Computed values

- Ga$_4$N$_3$P in #156, -4.5% equibiaxial strain in (10$\bar{1}$0): GFN1-xTB (tight binding) energy relative to the unstrained cell 33.43 meV/atom, mean in-plane stress, positive in tension -7.990 GPa
- Cd2PI in R3m, +3% uniaxial strain along [1-100], other dimensions held: PET-OMat-S (machine-learned potential) energy relative to the unstrained cell 5.085 meV/atom, uniaxial stress, positive in tension 1.575 GPa
- Ge2Si2C in R3m, -1% biaxial strain in the (0001) plane: DFT-PBEsol (remark: doubtful) energy relative to the unstrained cell 2.290 meV/atom
- Sc$_2$GaAlO$_6$ in #8, -1% [010] uniaxial strain: DFT-r2SCAN energy relative to the unstrained cell 1.041 meV/atom, uniaxial stress, positive in tension -3.054 GPa